{"compound": "Co3Al", "space_group": "Fm-3m", "system": "(110) slab, 4.0 Å thick film", "method": "PBEsol", "net magnetization [μB per atom]": 1.03}
{"compound": "PtSnNb2S8", "space_group": "Pm", "system": "sheet, 1 layer", "method": "rVV10", "density of states within about 0.2 eV of the Fermi energy [states/eV per atom]": 0.360}
{"compound": "ZrCuAl", "space_group": "P-6m2", "system": "(11-20) slab, 6.3 Å thick film", "method": "r²SCAN+SOC", "surface energy σ [J/m2]": 1.95}
{"compound": "CuGe2P3", "space_group": "Cc", "system": "(010) surface, 11.3 Å film", "observed": "bulk CuGe2P3 (E1, F-43m): optical gap = 0.9 eV (powder, 300 K, diffuse reflection)", "method": "HSEsol", "calculated minimum direct energy gap [eV]": 0.992}
{"compound": "ScZrTiAl", "space_group": "P4/nmm", "system": "(100) slab, 10.4 Å thick film", "method": "HSE06", "calculated VBM–CBM gap [eV]": 0.00}
{"compound": "PtRhNiAl3", "space_group": "I4/mmm", "method": "OFR2", "average volume per atom [Å3/atom]": 13.0}
{"compound": "Sn3Bi6SbAs2", "space_group": "C2/m", "method": "r2SCAN", "formation energy from the elements [eV/atom]": 0.12}
{"compound": "Co2Pt2Ni3", "space_group": "C2/m", "method": "EAM (force field)", "average volume per atom [Å3/atom]": 11.8}
{"compound": "Li2TlCl3", "space_group": "Immm", "system": "(010) slab, 7.7 Å thick film", "method": "r²SCAN+SOC", "CBM depth below vacuum [eV]": 3.20}
{"compound": "Ti3Sn5O16", "space_group": "C2", "method": "PBEsol", "mixing enthalpy with respect to Pbcn TiO2 and Pbcn SnO2 [meV/atom]": 16.00}
{"compound": "B4N3P", "space_group": "Amm2", "system": "Si_P defect, 1/8 substitution", "method": "r2SCAN", "lattice parameter along the a axis [Å]": 2.701, "unit-cell parameter b [Å]": 5.552, "lattice parameter c [Å]": 7.854, "average distance from the impurity site to the 4 nearest atoms [Å]": 1.857, "change in average atomic volume [%]": 0.233}
{"compound": "La2Pt6Zn", "space_group": "P-3m1", "system": "(0001) slab, 18.2 Å thick film", "method": "r2SCAN", "surface energy σ [J/m2]": 0.87}
{"compound": "BaAg2HfSe4", "space_group": "I222", "system": "(010) surface, 11.4 Å film", "method": "HSE06", "E_vac − E_VBM [eV]": 6.13}
{"compound": "Ba2Au5Ga", "system": "film, in (100) orientation,, thickness t ≈ 10 Å (ordered-cell indices)", "method": "TM", "work function Φ [eV]": 3.76}
{"compound": "Co2Zr3Ge4", "space_group": "C2/m", "method": "HSE06", "calculated VBM–CBM gap [eV]": 0.00}
{"compound": "BaSnO3", "space_group": "R-3", "system": "V_Ba (q = 0) defect, relative to the pure elements, supercell of 40 atoms", "method": "MS2", "remark": "doubtful: it includes the strain energy of another functional's geometry", "defect formation energy [eV]": 7.82}
{"compound": "ZrCoZn4", "space_group": "Pmma", "system": "V_Co (q = 0) defect, relative to the pure elements, supercell of 24 atoms", "method": "r²SCAN+rVV10", "defect formation energy [eV]": -0.07}
{"compound": "Sr3LaAg2Zn2", "space_group": "Cm", "method": "r2SCAN", "density of states within about 0.4 eV of the Fermi energy [states/eV per atom]": 0.833, "polycrystalline shear modulus in the Voigt-Reuss-Hill approximation [GPa]": 9.32, "VRH Young's modulus [GPa]": 25.45, "maximum zone-centre phonon frequency ω_max of the modelled cell [1/cm]": 130.0, "Poisson's ratio from the Hill-averaged bulk and shear moduli": 0.365, "speed of sound (longitudinal, polycrystalline) [km/s]": 2.931}
{"compound": "Ba2AlTaO6", "space_group": "Fm-3m", "system": "H_i (q = 0) defect, relative to the pure elements, supercell of 40 atoms", "method": "HSE06", "remark": "doubtful: it includes the strain energy of another functional's geometry", "defect formation energy [eV]": 3.16}
{"compound": "L12 PtCu3", "system": "Fe_Cu defect, 1/24 substitution", "method": "r2SCAN", "density of states within about 0.4 eV of the Fermi energy [states/eV per atom]": 0.400, "electron spin polarization in an energy window around EF [%]": -13.55, "net spin magnetic moment per cell [μB]": 4.292, "maximum local spin moment [μB]": 3.473}
{"compound": "Mg2IrCuO6", "space_group": "R3", "system": "Ni_Cu defect, 1/4 substitution", "method": "HSE06", "net spin magnetic moment per cell [μB]": 1, "maximum local spin moment [μB]": 1.654}
{"compound": "Pt4Cu3Al3", "space_group": "P3m1", "system": "(11-20) surface, 6.2 Å film", "method": "WC", "remark": "doubtful", "density of states within about 0.2 eV of the Fermi energy [states/eV per atom]": 0.393}
{"compound": "Pb4GeSe5", "space_group": "I4", "system": "(110) slab, 13.4 Å thick film", "method": "LDA", "E_vac − E_VBM [eV]": 4.76}
{"compound": "In4GaP4As", "space_group": "Imm2", "system": "(010) surface, 4.1 Å film", "method": "PBEsol", "CBM depth below vacuum [eV]": 3.97}